Computed values

[PBEsol] Cd₄Co (#87), under biaxial strain of +0.75% in the (001) plane: V/N = 18.2 Å3/atom
[PBEsol] HgZnS₂ (#26): V/N = 22.0 Å3/atom